Relaxed structures from a DFT study of these cases:
- a single Cu adatom on θ-TaN(0001), with a full layer of NH in the places of the next N
- a 2-atom Cu cluster on θ-TaN(0001), with a full layer of NH in the places of the next N
- a 3-atom Cu cluster on θ-TaN(0001), with a full layer of NH in the places of the next N
- a 4-atom Cu cluster on θ-TaN(0001), with a full layer of NH in the places of the next N
- a 5-atom Cu cluster on θ-TaN(0001), with a full layer of NH in the places of the next N
- a 6-atom Cu cluster on θ-TaN(0001), with a full layer of NH in the places of the next N

They can include metastable forms and reference structures, such as a clean host or a free molecule. Learned potentials proposed many of the starting structures, and made any amorphous part.

A slab (Cu4H12N48Ta48, net moment 3.9 μB), relaxed in r2SCAN+rVV10 with the first 36 atoms held:
112
Lattice="10.1499 0 0 -5.0749 8.79 0 0 0 29.4" pbc="T T F"
Ta 0 0 2
Ta 5.075 0 2
Ta 2.537 1.465 2
Ta 7.612 1.465 2
Ta 0 2.93 2
Ta 5.075 2.93 2
Ta -2.538 4.395 2
Ta 2.537 4.395 2
Ta 0 5.86 2
Ta 5.075 5.86 2
Ta -2.538 7.325 2
Ta 2.537 7.325 2
N 3.383 0 3.44
N 8.458 0 3.44
N 0.846 1.465 3.44
N 5.921 1.465 3.44
N -1.692 2.93 3.44
N 3.383 2.93 3.44
N 0.846 4.395 3.44
N 5.921 4.395 3.44
N -1.692 5.86 3.44
N 3.383 5.86 3.44
N -4.229 7.325 3.44
N 0.846 7.325 3.44
Ta 0 0 4.88
Ta 5.075 0 4.88
Ta 2.537 1.465 4.88
Ta 7.612 1.465 4.88
Ta 0 2.93 4.88
Ta 5.075 2.93 4.88
Ta -2.538 4.395 4.88
Ta 2.537 4.395 4.88
Ta 0 5.86 4.88
Ta 5.075 5.86 4.88
Ta -2.538 7.325 4.88
Ta 2.537 7.325 4.88
N 3.383 0.001 6.315
N 8.459 0 6.313
N 0.848 1.465 6.316
N 5.92 1.465 6.313
N -1.691 2.93 6.313
N 3.383 2.93 6.315
N 0.845 4.395 6.313
N 5.92 4.395 6.314
N -1.693 5.86 6.314
N 3.382 5.861 6.314
N -4.229 7.326 6.313
N 0.845 7.325 6.314
Ta 0.003 0.001 7.77
Ta 5.074 0.001 7.768
Ta 2.542 1.465 7.778
Ta 7.613 1.465 7.763
Ta 0.003 2.929 7.77
Ta 5.074 2.93 7.768
Ta 2.537 4.397 7.768
Ta 7.61 4.391 7.771
Ta -0.002 5.86 7.768
Ta 5.073 5.861 7.768
Ta -2.538 7.324 7.768
Ta 2.535 7.329 7.771
N 8.459 0.004 9.178
N 0.86 1.465 9.185
N 5.922 1.466 9.169
N 3.386 2.936 9.188
N 8.459 2.927 9.179
N 0.844 4.4 9.176
N 5.913 4.396 9.179
N -1.695 5.853 9.18
N 3.38 5.868 9.18
N 0.838 7.326 9.179
N 5.919 7.321 9.176
N -1.688 8.786 9.188
Ta 0.011 0.004 10.64
Ta 7.631 1.466 10.632
Ta 0.011 2.927 10.64
Ta 5.061 2.961 10.643
Ta 2.528 4.411 10.631
Ta 7.607 4.392 10.648
Ta -0.012 5.857 10.636
Ta 5.063 5.864 10.636
Ta -2.547 7.311 10.632
Ta 2.532 7.329 10.647
Ta -0.013 8.761 10.643
Ta 2.533 1.466 10.677
N 5.929 1.466 11.762
N 0.836 1.466 11.887
N -1.66 2.951 11.932
N 0.843 4.399 11.886
N -1.693 5.861 11.883
N 3.382 5.861 11.883
N 5.918 7.323 11.886
N 3.414 8.77 11.931
N 3.371 0 11.968
N 3.372 2.932 11.968
N 5.968 4.387 12.003
N 0.892 7.333 12.001
H 5.86 5.109 12.727
H 0.794 6.62 12.734
H 5.855 1.471 12.818
H 3.127 3.441 12.82
H -1.95 8.294 12.827
H 0.797 1.466 12.9
H -1.526 3.297 12.884
H 0.83 4.346 12.899
H -1.705 5.847 12.897
H 3.367 5.879 12.897
H -4.246 7.378 12.899
H 3.548 8.423 12.883
Cu 3.989 1.471 13.31
Cu 7.642 1.464 13.369
Cu 5.779 3.122 13.578
Cu 0.696 8.605 13.573

A slab (Cu4H12N48Ta48), relaxed in RPBE with the first 36 atoms held:
112
Lattice="10.1499 0 0 -5.0749 8.79 0 0 0 29.4" pbc="T T F"
Ta 0 0 2
Ta 5.075 0 2
Ta 2.537 1.465 2
Ta 7.612 1.465 2
Ta 0 2.93 2
Ta 5.075 2.93 2
Ta -2.538 4.395 2
Ta 2.537 4.395 2
Ta 0 5.86 2
Ta 5.075 5.86 2
Ta -2.538 7.325 2
Ta 2.537 7.325 2
N 3.383 0 3.44
N 8.458 0 3.44
N 0.846 1.465 3.44
N 5.921 1.465 3.44
N -1.692 2.93 3.44
N 3.383 2.93 3.44
N 0.846 4.395 3.44
N 5.921 4.395 3.44
N -1.692 5.86 3.44
N 3.383 5.86 3.44
N -4.229 7.325 3.44
N 0.846 7.325 3.44
Ta 0 0 4.88
Ta 5.075 0 4.88
Ta 2.537 1.465 4.88
Ta 7.612 1.465 4.88
Ta 0 2.93 4.88
Ta 5.075 2.93 4.88
Ta -2.538 4.395 4.88
Ta 2.537 4.395 4.88
Ta 0 5.86 4.88
Ta 5.075 5.86 4.88
Ta -2.538 7.325 4.88
Ta 2.537 7.325 4.88
N 3.383 0 6.337
N 8.459 0 6.336
N 0.848 1.465 6.338
N 5.921 1.465 6.336
N -1.691 2.93 6.336
N 3.383 2.93 6.337
N 0.846 4.395 6.335
N 5.92 4.395 6.336
N -1.693 5.859 6.335
N 3.382 5.861 6.335
N -4.229 7.326 6.335
N 0.845 7.325 6.335
Ta 0.003 0.001 7.814
Ta 5.075 0.001 7.813
Ta 2.542 1.465 7.822
Ta 7.613 1.465 7.811
Ta 0.002 2.929 7.814
Ta 5.075 2.929 7.814
Ta 2.537 4.396 7.811
Ta 7.611 4.391 7.815
Ta -0.001 5.859 7.811
Ta 5.074 5.861 7.811
Ta -2.538 7.324 7.811
Ta 2.536 7.329 7.815
N 8.457 0.005 9.244
N 5.923 1.465 9.239
N 8.457 2.925 9.244
N 0.844 4.4 9.24
N 5.913 4.395 9.242
N -1.694 5.853 9.244
N 3.381 5.867 9.244
N 0.838 7.325 9.242
N 5.919 7.32 9.24
N 0.86 1.465 9.25
N 3.387 2.934 9.252
N -1.688 8.786 9.252
Ta 0.012 0.003 10.725
Ta 7.631 1.465 10.734
Ta 0.012 2.927 10.725
Ta 5.063 2.962 10.732
Ta 2.528 4.409 10.716
Ta 7.605 4.393 10.735
Ta -0.013 5.857 10.722
Ta 5.062 5.863 10.723
Ta -2.546 7.311 10.716
Ta 2.53 7.327 10.735
Ta -0.012 8.759 10.732
Ta 2.536 1.465 10.769
N 5.918 1.465 11.87
N 0.838 1.465 11.996
N -1.652 2.959 12.034
N 0.845 4.4 11.995
N -1.693 5.861 11.991
N 3.382 5.86 11.991
N 5.919 7.32 11.995
N 3.423 8.761 12.034
N 3.376 0.002 12.073
N 3.376 2.927 12.073
N 5.972 4.366 12.121
N 0.897 7.354 12.121
H 5.835 5.103 12.83
H 0.759 6.618 12.83
H 5.796 1.466 12.911
H 3.152 3.433 12.938
H -1.921 8.289 12.94
H 0.794 1.465 13.013
H -1.537 3.297 12.997
H 0.834 4.344 13.013
H -1.716 5.838 13.009
H 3.359 5.882 13.01
H -4.24 7.376 13.013
H 3.538 8.423 12.997
Cu 3.945 1.466 13.593
Cu 7.644 1.465 13.594
Cu 5.776 3.129 13.867
Cu 0.7 8.592 13.866

A slab (Cu5H12N48Ta48), relaxed in PBEsol with the first 36 atoms held:
113
Lattice="10.1499 0 0 -5.0749 8.79 0 0 0 29.4" pbc="T T F"
Ta 0 0 2
Ta 5.075 0 2
Ta 2.537 1.465 2
Ta 7.612 1.465 2
Ta 0 2.93 2
Ta 5.075 2.93 2
Ta -2.538 4.395 2
Ta 2.537 4.395 2
Ta 0 5.86 2
Ta 5.075 5.86 2
Ta -2.538 7.325 2
Ta 2.537 7.325 2
N 3.383 0 3.44
N 8.458 0 3.44
N 0.846 1.465 3.44
N 5.921 1.465 3.44
N -1.692 2.93 3.44
N 3.383 2.93 3.44
N 0.846 4.395 3.44
N 5.921 4.395 3.44
N -1.692 5.86 3.44
N 3.383 5.86 3.44
N -4.229 7.325 3.44
N 0.846 7.325 3.44
Ta 0 0 4.88
Ta 5.075 0 4.88
Ta 2.537 1.465 4.88
Ta 7.612 1.465 4.88
Ta 0 2.93 4.88
Ta 5.075 2.93 4.88
Ta -2.538 4.395 4.88
Ta 2.537 4.395 4.88
Ta 0 5.86 4.88
Ta 5.075 5.86 4.88
Ta -2.538 7.325 4.88
Ta 2.537 7.325 4.88
N 3.382 0.001 6.31
N 8.458 0.001 6.31
N 0.846 1.465 6.31
N 5.922 1.466 6.31
N 3.383 2.93 6.31
N 8.458 2.929 6.31
N 0.848 4.391 6.307
N 5.92 4.395 6.31
N -1.696 5.86 6.306
N 3.384 5.86 6.31
N 0.848 7.328 6.306
N 5.919 7.325 6.31
Ta 0.001 5.858 7.742
Ta 0 -0.001 7.757
Ta 2.537 1.465 7.755
Ta 7.61 1.465 7.763
Ta -0.002 2.929 7.758
Ta 5.075 2.93 7.757
Ta 2.54 4.396 7.758
Ta 7.611 4.393 7.755
Ta 5.076 5.862 7.763
Ta -2.537 7.323 7.755
Ta 2.54 7.325 7.755
Ta 0.001 8.789 7.755
N -1.692 5.858 9.142
N 0.847 7.324 9.142
N 8.452 0 9.174
N 0.839 1.464 9.159
N 5.92 1.459 9.17
N 3.387 2.936 9.159
N 8.447 2.929 9.171
N 0.844 4.397 9.153
N 5.923 4.4 9.174
N 3.39 5.869 9.171
N -4.224 7.323 9.17
N -1.683 8.774 9.167
Ta 0.003 0.01 10.61
Ta 5.075 -0.001 10.633
Ta 2.531 1.476 10.611
Ta 7.611 1.473 10.632
Ta -0.005 2.917 10.624
Ta 5.064 2.933 10.61
Ta 2.551 4.392 10.624
Ta 7.6 4.391 10.633
Ta 0.01 5.843 10.589
Ta 5.069 5.865 10.632
Ta -2.538 7.324 10.633
Ta 2.547 7.333 10.633
N 0.871 4.351 11.832
N -1.669 5.878 11.797
N 0.819 7.314 11.798
N 3.358 0.043 11.854
N 8.496 0.027 11.867
N 0.854 1.462 11.851
N 3.381 2.921 11.851
N 5.878 4.375 11.867
N 5.956 1.464 11.979
N -1.637 2.941 11.992
N 3.347 5.818 11.991
N 5.903 7.294 11.98
H 5.764 2.111 12.766
H 8.399 2.294 12.794
H 3.96 5.592 12.796
H 5.439 7.784 12.765
H 8.518 0.034 12.893
H 3.321 0.109 12.875
H 0.865 1.49 12.873
H 3.351 2.925 12.873
H 0.875 4.346 12.858
H 5.861 4.36 12.893
Cu -0.397 6.547 13.208
Cu -1.85 4.429 13.29
Cu -2.957 6.489 13.255
Cu 2.165 6.748 13.29
Cu 0.933 8.735 13.255
H -2.361 5.502 14.427
H 1.493 7.728 14.428

A slab (Cu5H12N48Ta48), relaxed in PBEsol with the first 36 atoms held:
113
Lattice="10.1499 0 0 -5.0749 8.79 0 0 0 29.4" pbc="T T F"
Ta 0 0 2
Ta 5.075 0 2
Ta 2.537 1.465 2
Ta 7.612 1.465 2
Ta 0 2.93 2
Ta 5.075 2.93 2
Ta -2.538 4.395 2
Ta 2.537 4.395 2
Ta 0 5.86 2
Ta 5.075 5.86 2
Ta -2.538 7.325 2
Ta 2.537 7.325 2
N 3.383 0 3.44
N 8.458 0 3.44
N 0.846 1.465 3.44
N 5.921 1.465 3.44
N -1.692 2.93 3.44
N 3.383 2.93 3.44
N 0.846 4.395 3.44
N 5.921 4.395 3.44
N -1.692 5.86 3.44
N 3.383 5.86 3.44
N -4.229 7.325 3.44
N 0.846 7.325 3.44
Ta 0 0 4.88
Ta 5.075 0 4.88
Ta 2.537 1.465 4.88
Ta 7.612 1.465 4.88
Ta 0 2.93 4.88
Ta 5.075 2.93 4.88
Ta -2.538 4.395 4.88
Ta 2.537 4.395 4.88
Ta 0 5.86 4.88
Ta 5.075 5.86 4.88
Ta -2.538 7.325 4.88
Ta 2.537 7.325 4.88
N 3.384 0.001 6.309
N 8.458 0.001 6.309
N 0.846 1.466 6.308
N 5.92 1.464 6.31
N 3.382 2.933 6.31
N 8.457 2.927 6.31
N 0.845 4.396 6.31
N 5.921 4.394 6.307
N -1.691 5.859 6.309
N 3.383 5.859 6.309
N -4.227 7.325 6.307
N 0.844 7.325 6.309
Ta 0.001 0 7.753
Ta 5.073 0 7.758
Ta 2.537 1.468 7.756
Ta 7.609 1.46 7.762
Ta -0.002 2.931 7.755
Ta 5.073 2.929 7.754
Ta 2.534 4.4 7.763
Ta 7.612 4.392 7.755
Ta -0.002 5.861 7.759
Ta 5.076 5.861 7.753
Ta -2.534 7.325 7.757
Ta 2.535 7.325 7.755
N 3.387 0.008 9.166
N 0.845 1.464 9.156
N 5.914 1.458 9.17
N 3.376 2.945 9.167
N 8.45 2.916 9.167
N 0.839 4.402 9.171
N 5.92 4.396 9.155
N -1.687 5.851 9.165
N 3.389 5.862 9.162
N -4.223 7.325 9.155
N 0.836 7.326 9.165
N 3.389 8.789 9.163
Ta 0.016 0 10.604
Ta 5.051 0.02 10.629
Ta 2.536 1.482 10.611
Ta 7.619 1.462 10.648
Ta -0.012 2.918 10.6
Ta 5.062 2.941 10.599
Ta 2.544 4.399 10.649
Ta 7.611 4.378 10.609
Ta -0.023 5.839 10.631
Ta 5.091 5.86 10.603
Ta -2.534 7.324 10.614
Ta 2.561 7.325 10.593
N 0.866 7.327 11.771
N 0.845 1.464 11.853
N 5.937 1.504 11.937
N -1.68 2.938 11.859
N 3.396 2.924 11.859
N 0.861 4.354 11.932
N 5.92 4.396 11.854
N -1.746 5.876 11.949
N 3.387 5.885 11.931
N -4.228 7.325 11.853
N -1.749 8.784 11.945
N 3.388 8.765 11.931
H 2.735 0.135 12.785
H 5.648 2.062 12.759
H 0.567 3.831 12.775
H -2.341 5.635 12.764
H 3.966 6.024 12.778
H 1.18 7.343 12.777
H 3.973 8.622 12.773
H 0.816 1.478 12.876
H -1.685 2.942 12.883
H 3.387 2.916 12.882
H 5.882 4.383 12.877
H -4.171 7.32 12.875
Cu 7.003 0.384 13.263
Cu 1.907 5.502 13.255
Cu -0.4 6.1 13.402
Cu -0.382 8.61 13.399
Cu 1.196 7.341 14.725

A slab (Cu5H12N48Ta48, net moment 3.9 μB), relaxed in r2SCAN+rVV10 with the first 36 atoms held:
113
Lattice="10.1499 0 0 -5.0749 8.79 0 0 0 29.4" pbc="T T F"
Ta 0 0 2
Ta 5.075 0 2
Ta 2.537 1.465 2
Ta 7.612 1.465 2
Ta 0 2.93 2
Ta 5.075 2.93 2
Ta -2.538 4.395 2
Ta 2.537 4.395 2
Ta 0 5.86 2
Ta 5.075 5.86 2
Ta -2.538 7.325 2
Ta 2.537 7.325 2
N 3.383 0 3.44
N 8.458 0 3.44
N 0.846 1.465 3.44
N 5.921 1.465 3.44
N -1.692 2.93 3.44
N 3.383 2.93 3.44
N 0.846 4.395 3.44
N 5.921 4.395 3.44
N -1.692 5.86 3.44
N 3.383 5.86 3.44
N -4.229 7.325 3.44
N 0.846 7.325 3.44
Ta 0 0 4.88
Ta 5.075 0 4.88
Ta 2.537 1.465 4.88
Ta 7.612 1.465 4.88
Ta 0 2.93 4.88
Ta 5.075 2.93 4.88
Ta -2.538 4.395 4.88
Ta 2.537 4.395 4.88
Ta 0 5.86 4.88
Ta 5.075 5.86 4.88
Ta -2.538 7.325 4.88
Ta 2.537 7.325 4.88
N 3.384 0.001 6.315
N 8.458 0.001 6.314
N 0.846 1.466 6.314
N 5.92 1.464 6.316
N 3.382 2.932 6.316
N 8.457 2.928 6.316
N 0.845 4.396 6.316
N 5.921 4.394 6.313
N -1.691 5.859 6.315
N 3.383 5.859 6.314
N -4.228 7.325 6.313
N 0.844 7.325 6.314
Ta 0.002 0 7.765
Ta 5.073 -0.001 7.771
Ta 2.537 1.468 7.768
Ta 7.61 1.46 7.774
Ta -0.001 2.931 7.767
Ta 5.073 2.929 7.767
Ta 2.535 4.4 7.775
Ta 7.612 4.392 7.768
Ta -0.002 5.861 7.771
Ta 5.077 5.86 7.765
Ta -2.534 7.325 7.77
Ta 2.535 7.325 7.767
N 3.387 0.008 9.183
N 0.845 1.465 9.174
N 5.915 1.458 9.186
N 3.377 2.943 9.185
N 8.451 2.917 9.185
N 0.84 4.402 9.187
N 5.92 4.394 9.174
N -1.688 5.852 9.182
N 3.388 5.862 9.179
N -4.223 7.325 9.172
N 0.837 7.325 9.181
N 3.388 8.788 9.179
Ta 0.016 0 10.627
Ta 2.537 1.482 10.638
Ta -0.012 2.921 10.628
Ta 5.062 2.938 10.628
Ta 7.612 4.379 10.637
Ta 5.091 5.86 10.627
Ta -2.532 7.325 10.641
Ta 2.561 7.325 10.619
Ta 5.052 0.019 10.654
Ta 7.619 1.462 10.672
Ta 2.544 4.398 10.673
Ta -0.022 5.839 10.655
N 0.865 7.326 11.801
N 0.844 1.465 11.881
N -1.68 2.937 11.889
N 3.395 2.925 11.89
N 5.919 4.396 11.882
N -4.228 7.325 11.878
N 5.942 1.493 11.978
N 0.866 4.366 11.974
N -1.746 5.876 11.982
N 3.386 5.883 11.961
N -1.749 8.783 11.979
N 3.387 8.767 11.962
H 2.742 0.132 12.81
H 5.676 2.067 12.783
H 0.59 3.815 12.791
H -2.332 5.655 12.795
H 3.957 6.014 12.801
H 1.161 7.335 12.791
H 3.967 8.634 12.796
H 0.817 1.473 12.896
H -1.683 2.945 12.904
H 3.391 2.913 12.904
H 5.884 4.388 12.897
H -4.181 7.322 12.892
Cu 7.005 0.371 13.325
Cu 1.91 5.509 13.321
Cu -0.383 8.614 13.45
Cu -0.403 6.097 13.458
Cu 1.189 7.341 14.786

A slab (Cu5H12N48Ta48), relaxed in RPBE with the first 36 atoms held:
113
Lattice="10.1499 0 0 -5.0749 8.79 0 0 0 29.4" pbc="T T F"
Ta 0 0 2
Ta 5.075 0 2
Ta 2.537 1.465 2
Ta 7.612 1.465 2
Ta 0 2.93 2
Ta 5.075 2.93 2
Ta -2.538 4.395 2
Ta 2.537 4.395 2
Ta 0 5.86 2
Ta 5.075 5.86 2
Ta -2.538 7.325 2
Ta 2.537 7.325 2
N 3.383 0 3.44
N 8.458 0 3.44
N 0.846 1.465 3.44
N 5.921 1.465 3.44
N -1.692 2.93 3.44
N 3.383 2.93 3.44
N 0.846 4.395 3.44
N 5.921 4.395 3.44
N -1.692 5.86 3.44
N 3.383 5.86 3.44
N -4.229 7.325 3.44
N 0.846 7.325 3.44
Ta 0 0 4.88
Ta 5.075 0 4.88
Ta 2.537 1.465 4.88
Ta 7.612 1.465 4.88
Ta 0 2.93 4.88
Ta 5.075 2.93 4.88
Ta -2.538 4.395 4.88
Ta 2.537 4.395 4.88
Ta 0 5.86 4.88
Ta 5.075 5.86 4.88
Ta -2.538 7.325 4.88
Ta 2.537 7.325 4.88
N 3.385 0 6.337
N 8.459 0 6.336
N 0.847 1.465 6.336
N 5.921 1.465 6.336
N -1.692 2.929 6.336
N 3.383 2.931 6.336
N 0.846 4.395 6.337
N 5.922 4.395 6.336
N -1.69 5.86 6.336
N 3.385 5.86 6.336
N -4.226 7.325 6.336
N 0.846 7.325 6.337
Ta 0.003 -0.001 7.81
Ta 5.077 -0.001 7.815
Ta 2.539 1.465 7.814
Ta 7.612 1.462 7.815
Ta 0 2.93 7.81
Ta 5.074 2.93 7.81
Ta -2.535 4.395 7.813
Ta 2.537 4.398 7.816
Ta 0.002 5.861 7.816
Ta 5.077 5.861 7.81
Ta -2.53 7.325 7.816
Ta 2.539 7.325 7.815
N 3.392 0.003 9.246
N 0.847 1.457 9.24
N 5.918 1.458 9.245
N 3.377 2.936 9.242
N 8.452 2.924 9.242
N 0.843 4.402 9.245
N 5.922 4.403 9.24
N -1.683 5.857 9.246
N 3.392 5.867 9.244
N -4.219 7.325 9.243
N 3.392 8.783 9.244
N 0.852 7.325 9.252
Ta 5.069 0.012 10.742
Ta 2.54 1.474 10.727
Ta 7.617 1.451 10.741
Ta -0.017 2.916 10.716
Ta 5.058 2.943 10.716
Ta 2.543 4.409 10.743
Ta 7.615 4.386 10.727
Ta -0.006 5.846 10.742
Ta 5.095 5.869 10.722
Ta -2.52 7.325 10.735
Ta 2.584 7.326 10.73
Ta -5.054 8.78 10.722
N 0.869 7.324 11.918
N 0.849 1.464 11.993
N 5.93 1.532 11.995
N 3.382 2.932 11.981
N 8.456 2.928 11.981
N 0.855 4.328 11.993
N 5.924 4.396 11.993
N -4.219 7.324 12
N 3.351 0.005 12.076
N 8.388 0.036 12.14
N 3.313 5.827 12.141
N -1.723 5.859 12.08
H 9.242 0.142 12.727
H 4.164 5.742 12.735
H 1.158 7.322 12.914
H 2.868 0.025 12.986
H 0.869 1.519 13.011
H 6.054 1.746 12.991
H -1.665 2.928 13
H 3.411 2.93 13
H 0.966 4.129 12.994
H 5.939 4.34 13.011
H -2.212 5.793 12.985
H -4.206 7.323 13.019
Cu -0.224 5.955 13.629
Cu -0.204 8.728 13.621
Cu 2.292 6.006 13.923
Cu 2.31 8.64 13.916
Cu 0.829 7.34 15.342

A slab (Cu6H12N48Ta48), relaxed in PBEsol with the first 36 atoms held:
114
Lattice="10.1499 0 0 -5.0749 8.79 0 0 0 29.4" pbc="T T F"
Ta 0 0 2
Ta 5.075 0 2
Ta 2.537 1.465 2
Ta 7.612 1.465 2
Ta 0 2.93 2
Ta 5.075 2.93 2
Ta -2.538 4.395 2
Ta 2.537 4.395 2
Ta 0 5.86 2
Ta 5.075 5.86 2
Ta -2.538 7.325 2
Ta 2.537 7.325 2
N 3.383 0 3.44
N 8.458 0 3.44
N 0.846 1.465 3.44
N 5.921 1.465 3.44
N -1.692 2.93 3.44
N 3.383 2.93 3.44
N 0.846 4.395 3.44
N 5.921 4.395 3.44
N -1.692 5.86 3.44
N 3.383 5.86 3.44
N -4.229 7.325 3.44
N 0.846 7.325 3.44
Ta 0 0 4.88
Ta 5.075 0 4.88
Ta 2.537 1.465 4.88
Ta 7.612 1.465 4.88
Ta 0 2.93 4.88
Ta 5.075 2.93 4.88
Ta -2.538 4.395 4.88
Ta 2.537 4.395 4.88
Ta 0 5.86 4.88
Ta 5.075 5.86 4.88
Ta -2.538 7.325 4.88
Ta 2.537 7.325 4.88
N 3.382 0 6.309
N 8.46 0.003 6.306
N 0.846 1.465 6.31
N 5.92 1.466 6.309
N -1.692 2.931 6.309
N 3.383 2.929 6.309
N 0.844 4.394 6.31
N 5.921 4.394 6.309
N -1.692 5.86 6.31
N 3.384 5.858 6.306
N -4.227 7.325 6.31
N 0.842 7.324 6.306
Ta 2.538 7.324 7.746
Ta 5.076 0.001 7.755
Ta 2.536 1.466 7.76
Ta 7.611 1.464 7.754
Ta -0.003 2.928 7.761
Ta 5.074 2.931 7.757
Ta -2.538 4.397 7.76
Ta 2.535 4.395 7.757
Ta 0.001 5.86 7.759
Ta 5.076 5.862 7.756
Ta -2.535 7.327 7.761
Ta 5.074 8.789 7.758
N 5.922 1.463 9.147
N 3.38 5.865 9.143
N 0.85 7.32 9.145
N 3.385 8.784 9.144
N 3.387 0.003 9.159
N 0.836 1.457 9.167
N 3.376 2.934 9.157
N 8.454 2.928 9.159
N 0.842 4.397 9.164
N 5.92 4.403 9.156
N -1.68 5.864 9.168
N -4.23 7.329 9.163
Ta 5.081 0.002 10.618
Ta 2.53 1.464 10.616
Ta 7.607 1.459 10.618
Ta -0.018 2.915 10.62
Ta 5.065 2.945 10.609
Ta -2.533 4.4 10.616
Ta 2.528 4.401 10.626
Ta 0.011 5.856 10.643
Ta 5.075 5.87 10.626
Ta -2.515 7.332 10.619
Ta 2.544 7.312 10.595
Ta 5.074 8.777 10.641
N 3.379 0.01 11.843
N 8.429 0.037 11.838
N 5.899 1.501 11.838
N 3.391 2.908 11.844
N 8.45 2.939 11.843
N 5.936 4.376 11.844
N 3.415 5.805 11.804
N 0.832 7.373 11.841
N 0.846 1.485 11.899
N 0.845 4.351 11.863
N -1.712 5.867 11.894
N -4.19 7.305 11.861
H 3.39 0.01 12.865
H 5.895 1.514 12.862
H 1.068 1.632 12.892
H 3.415 2.932 12.866
H 8.443 2.931 12.865
H 0.889 4.249 12.882
H 5.905 4.371 12.865
H -1.929 5.767 12.893
H -4.13 7.224 12.881
Cu 2.141 8.034 13.192
Cu 9.538 0.187 13.34
Cu 0.191 6.481 13.351
Cu 3.379 5.909 13.615
H 10.024 0.02 14.847
H 0.096 5.966 14.855
Cu 1.657 6.487 15.109
Cu 3.735 7.701 15.097
H 3.287 6.089 15.357
